reaction NiH(tmeda)Cl* + H* → Ni(tmeda)Cl* + H2* on Al/Ni-terminated NiAl(110), tmeda: tetramethylethylenediamine by RPBE//rev-vdW-DF2 (remark: this method puts whole depositions too far uphill) → reaction energy with each species adsorbed separately 0.60 eV
gas-phase reaction SiCl(CH3)3 + Si(OH)(CH3)(OSiH3)2 → Si(CH3)(OSiH3)2(OSi(CH3)3) + HCl, second reactant: a molecular model of a silanol beside a methyl; surface modeled: a low-k organosilicate by transition-state theory with Eckart tunneling on ωB97M-V//ωB97X-D3(BJ) (remark: not checked against measurements) → common logarithm of the high-pressure limiting rate coefficient in cm³ molecule⁻¹ s⁻¹ at 100 °C -30.5, common logarithm of the high-pressure limiting rate coefficient in cm³ molecule⁻¹ s⁻¹ at 200 °C -27.6, common logarithm of the high-pressure limiting rate coefficient in cm³ molecule⁻¹ s⁻¹ at 300 °C -25.7, common logarithm of the high-pressure limiting rate coefficient in cm³ molecule⁻¹ s⁻¹ at 400 °C -24.4
amorphous HfO2 with 6.7 OH per nm², reaction O-H* + AlMe2(OiPr) → O-AlMe(OiPr)* + CH4 (AlMe2(OiPr) = isopropoxodimethylaluminium), 1.19 nm² cell by ωB97M-V//r2SCAN+rVV10 (remark: not checked against measurements; one patch of a glass that a learned potential made) → reaction energy before product desorption, relative to the separated reactants -3.55 eV, reaction energy including product desorption, relative to the separated reactants -3.21 eV, reaction energy from the separated reactants to the separated products, with the surface annealed -3.50 eV, reaction energy for desorption of the gaseous product 0.34 eV
a-TiO2 slab with 4.1 surface OH per nm², H2O adsorbed on a full inhibitor layer of 3-hexyne (bound by hexyne + H* → C6H11*; 2.7 per nm²), cell footprint 1.46 nm² by transition-state theory on rev-vdW-DF2//r2SCAN+rVV10 (remark: r2SCAN+rVV10 missed its lab check on layers' densities and losses; one patch of a glass that a learned potential made) → Arrhenius activation energy E_a,des for desorption of the intact molecule, T = 250 °C 0.63 eV, log10[k_des,mol (s⁻¹)] at 150 °C 8.7, log10[k_des,mol (s⁻¹)] at 250 °C 10.2, log10[k_des,mol (s⁻¹)] at 350 °C 11.1, log10[k_des,mol (s⁻¹)] at 450 °C 11.8
free-standing single layer of GaS with one Ga atom missing by r2SCAN+rVV10 (remark: not checked against measurements) → charge-neutral formation energy relative to the elemental solid of Ga 3.46 eV, energy of formation when neutral, gallium-rich environment 3.46 eV, energy of formation when neutral, sulfur-rich environment 2.00 eV
interstitial Ru in organosilicate glass (SiCOH) with a CH3/Si ratio of 2/3, net charge +1, mean of the cells by r2SCAN (remark: not checked against measurements; the glass is a bond-switching model) → migration barrier over 10 Å from the lowest-energy site 0.68 eV
OH-terminated α-cristobalite SiO2(101), 4.9 single SiOH/nm², reaction O-Hf(C5H5)(NMe2)2* + H2O → O-Hf(NMe2)2(OH)* + CpH (co-reactant's ligand exchange; following O-H* + HfCp(NMe2)3 → O-Hf(C5H5)(NMe2)2* + HNMe2; the grafted Hf is bonded to one O of the surface), cell cross-section 1.63 nm² parallel to the surface by rev-vdW-DF2//r2SCAN+rVV10 (remark: not checked against measurements) → adsorption energy prior to reaction, negative for binding -0.72 eV, E_rxn (separated products vs. separated reactants) 0.12 eV, reaction energy from separated reactants to separated products, best site found 0.09 eV, energy change from separated reactants to products still adsorbed on the surface -0.34 eV, energy cost of desorbing the gaseous product from the surface 0.45 eV
reaction Cu(acac)2* → Cu(acac)* + acac* on Al-terminated θ-CuAl2(001), acac: acetylacetonate by RPBE//rev-vdW-DF2 (remark: the saddle has no imaginary mode on a rigid slab; the surface itself rearranges; it probably has a faster way to split) → energy of the activated complex relative to the reactant in the gas phase -1.93 eV
substitutional Y_Hf defect at the (010) 180° domain wall of Pca2_1 HfO2, with the tetragonal pattern kept and the polar layers in register, at -1% biaxial strain across the polar axis, charge -1, defect at (0, 0, 0) of the non-polar parent's cell, one defect per 53 Å² of wall by HSE06 on r2SCAN+rVV10 geometries (remark: not checked against measurements; uncorrected for its images' field, which can attract the wall) → absolute energy difference between the two domains 0.002 eV
amorphous Ga-Zn oxide (Ga:Zn = 1:1), O atom (bonded to 1 Ga and 3 Zn; 2.39 Å from the defect) at an O vacancy (charge +2; the missing O was bonded to 2 Ga and 1 Zn; nearest metals Ga at 1.9 Å, Ga at 2.0 Å, Zn at 2.2 Å, Zn at 3.1 Å and Ga at 3.2 Å) by r2SCAN (remark: such values missed their lab check; a learned potential made the glass) → ¹⁷O quadrupole coupling constant (C_Q) -3.35 MHz, EFG tensor asymmetry 0.69
alpha-AlF3, substitutional hydrogen on the fluorine site (H_F) by r2SCAN with HSE06 band edges (remark: the host's gap may be too narrow) → E(2+/0) - E_VBM 4.32 eV, E_CBM - E(2+/0) 6.19 eV
Si–C bond cleavage by aqueous F⁻ in the low-k organosilicate cluster model Si(OH)2F-CH3, 3 extra explicit H2O, [etchant] = 1 M, associative pathway by ωB97M-V/C-PCM//B3LYP-D4 (remark: this method missed its lab check) → Gibbs free energy of association of the separated reactants into the reactant complex at 25 °C 10.3 kJ mol⁻¹, ΔG‡(TS1) vs. separated reactants (Si–F formation, 25 °C) 34.4 kJ mol⁻¹, free energy ΔG of the reaction intermediate referenced to infinitely separated reactants (adduct, 25 °C) 15.0 kJ mol⁻¹, second transition-state free energy at 25 °C for silicon–carbon bond cleavage with 2 hydrogen transfers, referenced to infinitely separated reactants 162.7 kJ mol⁻¹, G(product complex) − G(separated reactants) at 25 °C -89.2 kJ mol⁻¹
atomic F on Co(0001) by detailed balance with unit sticking on rev-vdW-DF2 (remark: this method missed its lab check on binding energies) → log10(k_d/s⁻¹) for desorption at 200 °C -31.8, log10(k_d/s⁻¹) for desorption at 300 °C -23.7, log10(k_d/s⁻¹) for desorption at 400 °C -18.1
the reaction AlH2(N(CH3)3)* → AlH(N(CH3)3)* + H* on Ru(0001) by rev-vdW-DF2 (remark: this method puts whole depositions too far uphill) → reaction energy with each species adsorbed separately -0.03 eV
clean W(110), trimethylaluminium adsorbed on a full inhibitor layer of (dimethylamino)trimethylsilane (bound by SiMe3(NMe2) → SiC5H14N* + ½ H2; 2.0 per nm²), cell footprint 1.48 nm² by transition-state theory on r2SCAN+rVV10 (remark: not checked against measurements; with estimated vibrations) → Arrhenius activation energy E_a,des for desorption of the intact molecule, T = 250 °C 0.41 eV, log10 A (s⁻¹), molecular desorption, 250 °C 15.9, log10[k_des,mol (s⁻¹)] at 150 °C 10.9, log10[k_des,mol (s⁻¹)] at 250 °C 11.9, log10[k_des,mol (s⁻¹)] at 350 °C 12.5
amorphous phase of In-Ga-Zn-O with 10:1:1 cation stoichiometry, O vacancy (charge +1; the missing O was bonded to 3 In; nearest metals In at 1.7 Å, In at 2.2 Å, In at 2.3 Å, In at 3.2 Å and In at 3.6 Å) by LAK on r2SCAN geometries (remark: not checked against measurements; a learned potential made the glass; this form is never the stable one in HSE06) → overall ESR hyperfine broadening from In, Ga and H nuclei (standard deviation σ) 364.6 mT, square root of the second central moment of the full EPR spectrum due to In, Ga and H hyperfine interactions without the nucleus contributing most 17.3 mT, fractional spin participation ratio in a supercell of approximately 180 atoms 0.040
Ca2MgPd2 [Immm, #71], single-crystalline, (011) top surface, I ∥ [100], specularity parameter p = 0 at all surfaces by r2SCAN + a Boltzmann size-effect model (remark: not checked against measurements; its bulk resistivity comes from a calculation that missed its lab check) → square-wire resistivity at 295 K and 5 nm linewidth 23.9 μΩ-cm, square-wire resistivity at 295 K and 10 nm linewidth 15.1 μΩ-cm, square-wire resistivity at 295 K and 20 nm linewidth 10.5 μΩ-cm
transformation of HF plus Ge(SiH3)(OSiH3)3 into GeF(OSiH3)3 plus SiH4 under aqueous conditions, in pure water, 1 M undissociated molecules, continuum solvation only by LC-ωPBE-D3(BJ)/SMD//B3LYP-D4 (remark: checked against only a few measurements; the continuum hydrates HF too weakly) → reaction Gibbs energy Δ_rG at 25 °C -30.9 kJ mol⁻¹
gas-phase reaction e + CH3Cl → CH2Cl + H⁺ + 2e by B2GP-PLYP-D3(BJ)//ωB97X-D3(BJ) (remark: this method's mean absolute error is over its lab check's limit) → thermodynamic threshold energy at 0 K 17.70 eV
Zr3Al [Pm-3m], off-center Cl on Al's site by PBEsol + defect scattering theory (remark: not checked against measurements) → residual resistivity per atomic percent in the dilute limit 17.1 μΩ cm per at.%
monoclinic (P21/c) ZrO2 with Cd on 6.25% of the cation sites and compensating vacancies on 3.12% of the O sites, stress-free, one quasi-random Zr30Cd2O62 cell by r2SCAN+rVV10 (remark: not checked against measurements) → energy referenced to the polar Pca21 structure -25.3 meV per formula unit
amorphous In-Ga-Zn oxide (In:Ga:Zn = 2:1:1), O atom (bonded to 2 In, 1 Ga and 1 Zn; 3.11 Å from the defect) at an O vacancy (charge +2; the missing O was bonded to 3 In and 1 Zn; nearest metals In at 2.1 Å, In at 2.4 Å, Zn at 2.5 Å, In at 2.8 Å and Zn at 3.1 Å) by LAK on r2SCAN geometries (remark: such values missed their lab check; a learned potential made the glass; includes a lasting rearrangement of the glass; the sign means little, as η is near 1) → ¹⁷O quadrupole coupling constant (C_Q) -1.94 MHz
bare α-Al2O3(0001), ordered monolayer of the thiol C11H22S (R-SH → RS* + H*, R = undec-10-enyl, H* on a surface anion), 5.11 molecules per nm², 1 per cell by rev-vdW-DF2 → number of gauche defects in the chains 0 per cell, mean molecule–substrate bond count 1 per molecule, S_ads–Al_surf bond distance 2.22 Å
gas-phase reaction Ir(MeCp)(chd) → Ir(MeCp) + chd, chd: 1,3-cyclohexadiene by optB88-vdW//PBE0-D3(BJ) (remark: not checked against measurements) → molar reaction enthalpy at 298 K 435.9 kJ mol⁻¹
amorphous phase of In-Ga-Zn-O with 3:1:2 cation stoichiometry, O atom (of a hydroxyl; neighbours Zn at 2.14 Å (which has 5 O), In at 2.15 Å (6 O), In at 2.57 Å (6 O); H at 0.979 Å; 0.98 Å from the defect) at interstitial H (charge +1; as a hydroxyl; nearest metals Zn at 2.4 Å, In at 2.5 Å, In at 2.7 Å, Ga at 3.0 Å and In at 3.0 Å) by r2SCAN ΔSCF (remark: a learned potential made the glass; without the cell's charged background, about 0.2 eV higher per unit of positive charge) → XPS chemical shift ΔE_b of the O 1s level relative to its mean in the defect-free film 0.89 eV
wurtzite-type ZnO with lithium substituted on 4.17% and gallium on 4.17% of the cation sites, zero stress, one Zn44Li2Ga2O48 SQS supercell, best unconstrained minimum-energy path found for switching 48 f.u. by r2SCAN (remark: not checked against measurements) → switching barrier E_b 57.2 meV per formula unit
baddeleyite (O2Zr), zirconium–oxygen divacancy (V_Zr–V_O), charge -3, spin 1/2, on the O site with 3 Zr at a mean 2.09 Å, about C1 symmetry, nucleus: Zr with 6 O at 2.04 to 2.26 Å, with the most spin by PBEsol on HSE06 geometries (remark: hardly checked against measurements for such a metal; the orbital term is left out, and may be large; the isotropic part lacks core polarization) → ⁹¹Zr anisotropic hyperfine coupling constant b (A∥ = a + 2b) -15.0 MHz
amorphous phase of In-Ga-Zn-O with 4:2:3 cation stoichiometry, In atom (bonded to 5 O at 2.07 to 2.37 Å), sample 4, generated by quenching, no defect introduced by r2SCAN with semicore states (remark: such values missed their lab check, which had only other elements; a learned potential made the glass) → C_Q(¹¹⁵In) -137 MHz
isolated system of one neutral titanium atom and one neutral arsenic atom, Φ = V/V_C, with V_C the bare-nucleus Coulomb repulsion, lowest electronic state found by scalar-relativistic r2SCAN (remark: not checked against measurements) → Coulomb screening function at an internuclear distance of 0.6 Å 0.0394, Coulomb screening function at an internuclear distance of 0.7 Å 0.0277, Coulomb screening function at an internuclear distance of 0.8 Å 0.0201
3C-SiC [F-43m], Be on Si's site, charge -1, 1 unpaired electron, no free-carrier scattering, 1e20 defects/cm³ by r2SCAN + T-matrix and Boltzmann transport (remark: this method missed its lab check on dopants that give free carriers; the defect's scattering is probably a little low; leaves out scattering by the defect's spin or reorientation; may not be converged in the phonon mesh) → lattice thermal conductivity at 300 K with defect scattering from force-constant changes only 268 W/mK
gaseous NbFCl, name: chlorofluoroniobium by B2GP-PLYP-D3(BJ)//ωB97X-D3(BJ) (remark: not checked against measurements) → vertical IP 8.22 eV, adiabatic ionisation energy 8.08 eV, vertical electron affinity (VEA) 1.05 eV
wurtzite AlN with Sr on 25% of the cation sites and Zr on 25% of the cation sites, stress-free, one quasi-random Al24Sr12Zr12N48 cell, single domain by r2SCAN+rVV10 → clamped-ion term e33^(0) -0.51 C m⁻², e33^int 2.50 C m⁻², clamped-ion elastic stiffness C33 310 GPa